Simulation summary

formula  space group  case  method  remark  result
AlHCl2 adsorbed on Al-terminated D023-ZrAl3(110)  -  -  rev-vdW-DF2  this method missed its lab check on binding energies  adsorption free energy in the harmonic approximation at 200 °C and 10 Pa -0.86 eV; adsorption free energy in the harmonic approximation at 300 °C and 10 Pa -0.60 eV; adsorption free energy in the harmonic approximation at 400 °C and 10 Pa -0.35 eV
vacant O site in amorphous In–Ga–Zn oxide (In:Ga:Zn = 3:1:2)  -  168-atom model no. 3  HSE06 + transition-state theory with r2SCAN prefactors  a learned potential made the glass; not checked against measurements; corrected for the glass's own relaxation  log D (base 10, D in cm²/s) at 300 °C with EF pinned at the CBM and trapping in the 0 charge state -13.8
Si(111), with one F on each top Si atom, after adsorbing 5.2 F per nm²  -  reaction HF(g) → F(surface) + 1/2 H2(g), 1.15 nm² cell  RPBE//r2SCAN+rVV10  r2SCAN+rVV10 missed its lab check on metals; a rebuilt layer, which a real surface needn't reach  average reaction energy from zero to this coverage -0.73 eV
monoclinic ZrO2  P21/c  Ga_Zr, total magnetic moment 2 μB for q = +1 and 1 μB for q = 0, metastable configuration at q = +1  DFT (r2SCAN)  the same atoms are lower as another defect; one charge would lose its carrier to a band; from an extrapolated curve; such values missed their lab check  Franck–Condon relaxation energy in charge state +1 after a vertical transition from charge state 0 0.59 eV; dimensionless Huang–Rhys coupling constant S for the defect relaxing in charge state +1 from its charge 0 geometry 14
layered perovskite Sr5Ti4O13 (Ruddlesden-Popper type) with Ba occupying 1 of the Sr sites in every 2 formula units  -  stress-free, space group Amm2  r2SCAN+rVV10  not checked against measurements; its symmetry isn't settled  theoretical energy gap 2.15 eV
fcc Co  -  Hf_Co  DFT (PBEsol)  the same calculation in RPBE missed its lab check  relaxation volume ΔV_rel 8.0 Å3; formation energy sensitivity to equibiaxial tensile strain in the (111) plane, ∂E_form/∂ε -174 meV/%; ∂E_form/∂ε for [100] uniaxial loading with free lateral relaxation, tensile strain positive -32 meV/%
amorphous SiOₓ with x = 1.75 (modelled as Si40O70)  -  one N2 molecule, at one cell's lowest site, centred 3.17 Å from the nearest atom of the undisturbed glass, closest contact N to O 3.17 Å  r2SCAN+rVV10  not checked against measurements; the glass is a bond-switching model  E_sol (vs. free gas, < 0 if bound) -0.32 eV; ZPE correction to the solution energy 0.02 eV
orthorhombic TiSi2  Fddd  free-standing (111) slab, 0.87 nm thick,, a < b < c setting, 14 atomic layers, Si-terminated on both faces with the cut 0.28 Å above the next Si layer, ordered N adlayer of 4.4 atoms/nm² on the top face, 300 K, current along [10-1]  PBEsol on rescaled r2SCAN geometries  not checked against measurements  Sharvin conductance per unit width 3.97 G₀/nm; ballistic Landauer conductance per cross-sectional area G/A 0.356 ×10¹⁵ S/m²; ballistic conductance per area normalized to the bulk value 0.608; electrical conductivity normalized to the bulk value for the same constant relaxation time 0.239